Computed values

isolated neutral Mn–Pb atom pair, lowest state identified, atoms colliding head-on, vs. initial relative kinetic energy
functional: scalar-relativistic Hartree-Fock
remark: not checked against measurements
classical turning point at 1000 eV: 0.660 Å
classical turning point at 3000 eV: 0.4779 Å

an isolated pair of neutral H and He atoms, lowest electronic state found, head-on collision, by centre-of-mass energy
functional: scalar-relativistic ωB97M-V
remark: not checked against measurements
classical turning point at 1 eV: 1.253 Å
classical turning point at 3 eV: 0.845 Å
classical turning point at 10 eV: 0.476 Å
classical turning point at 100 eV: 0.1501 Å
classical turning point at 300 eV: 0.0715 Å

an isolated pair of neutral Co and Ba atoms, lowest electronic state found, head-on collision, by centre-of-mass energy
functional: scalar-relativistic LDA
remark: not checked against measurements
classical turning point at 1 eV: 1.642 Å
classical turning point at 3 eV: 1.585 Å
classical turning point at 10 eV: 1.462 Å
classical turning point at 30 eV: 1.290 Å
classical turning point at 100 eV: 1.063 Å
classical turning point at 300 eV: 0.855 Å

an isolated pair of neutral Na and Ag atoms, lowest electronic state found, head-on collision, by centre-of-mass energy
functional: scalar-relativistic ωB97M-V
remark: not checked against measurements
classical turning point at 1000 eV: 0.502 Å
classical turning point at 3000 eV: 0.3323 Å